Calculated properties

compound; space group; theory; remark; E_f [eV/atom]; measured
HfZr3Ti2N6; P-3m1; LAK; doubtful: it includes the strain energy of another functional's geometry; -1.8; -
willemite-II Si3N4; I-43d; rev-vdW-DF2; -; -1.1; Si3N4 (β, P63): formation enthalpy -827.8 kJ/mol